According to GGA-PBE, Cl4 Cs2 Ni1 [I4/mmm] has an enthalpy of formation of -1.44 eV/atom. At the GGA-PBEsol level, sodium metaborate (NaBO2) [R-3c] shows a density ρ of 2.51 g/cm3. Measurements on it find a density of 2.464 g/cm³ (hexagonal).